Calculated properties

Q: What does LDA give for SrCF (010) [C2/m, #12] (8.1 Å thick film)?
A: The ionization energy is 4.52 eV.

Q: What does r2SCAN give for Sr₂Mg₃Ag₂ [C2/m, #12]?
A: The density of states within about 0.4 eV of the Fermi level is 0.510 states/eV per atom.

Task: estimate the r2SCAN result for the (11-20) surface of Mg2Zn3SSe4 [R3m] (8.0 Å film).
Answer: electron affinity 3.35 eV

Task: estimate the r2SCAN+SOC result for neutral interstitial hafnium (Hfᵢ) in Hf₂Ti₄In₂C [I4/mmm, #139] (supercell size: 36 atoms, reference: pure elements) (remark: doubtful: it includes the strain energy of another functional's geometry).
Answer: formation energy 4.48 eV

Task: estimate the PBEsol result for Mg₂ZrAg₂Ga₂ [C2/m, #12].
Answer: reflectance at 589 nm 51.55 %, refractive index at 193 nm 0.821 and extinction coefficient at 193 nm 1.809

Q: What does optB88-vdW give for Hg₃ZnS₄ [P4̄3m, #215]?
A: The calculated gap between filled and empty levels is 0.000 eV.

Task: estimate the r2SCAN+rVV10 result for NiCO5 [P1] (remark: doubtful: the run may have ended in a false, metastable or unconverged electronic or spin state).
Answer: hole mass (harmonic mean over directions) 2.758 m_e and largest spin moment on one atom 1.512 μB

Task: estimate the PBEsol+SOC result for BaYPt₂ (110) [P4/mmm, #123] (10.1 Å thick film).
Answer: work function 2.58 eV

Q: What does PBEsol give for RuNi₄Al₅ (101) [P4/m, #83] (10.7 Å thick film)?
A: The surface energy is 2.41 J/m².

Q: What does HISS give for a gold substitutional on iron (Au_{Fe}) (next to 8 Al and 4 Fe) in Fe₃Al₄ [C2/m, #12] (11.1% Au substitution)?
A: The density of states within about 0.4 eV of the Fermi level is 0.203 states/eV per atom, the spin polarisation near the Fermi level is -19.32 %, the net spin moment of the cell is 17.7 μB and the largest spin moment on one atom is 2.764 μB.

Q: What does HSE06 give for Ga8As5Sb3 [P-4]?
A: The calculated widest gap near the Fermi level is 0.952 eV and the calculated gap between filled and empty levels is 0.952 eV.

Task: estimate the HSE06 result for a (001)-oriented surface of Sc₂S₃ (discandium trisulfide) [Fddd, #70] (16.4 Å thick film).
Answer: electron affinity 3.92 eV

Task: estimate the SOGGA result for CaAuAl (101̄0) [P6̄2m, #189] (6.2 Å thick film) (remark: doubtful).
Answer: density of states within about 0.2 eV of the Fermi level 0.538 states/eV per atom

Task: estimate the N12 result for a neutral C interstitial in La2Zn5Al3 [P-4m2] (30-atom cell).
Answer: density of states within about 0.4 eV of the Fermi level 0.452 states/eV per atom

Q: What does HSE06+D3 give for an atomically thin sheet of BiTe₂Br₄ [P1̄, #2] (1-layer slab)?
A: The mean distance to the nearest neighbour is 2.743 Å, the height between the outermost atoms is 3.987 Å, the lattice constant a is 7.427 Å and the lattice constant b is 11.53 Å.

Q: What does TM give for As2SSe2 [R-3m] (remark: doubtful: it includes the strain energy of another functional's geometry)?
A: The formation energy is -0.13 eV per atom.